Computed values

- S3ScSr2 (P-3m1, #164): r²SCAN bulk modulus K 67 GPa